Task: estimate the MACE-MPA-0 (machine-learned potential) result for YGaLa2O6 (R-3).
Answer: cell volume per atom 13.9 Å³/atom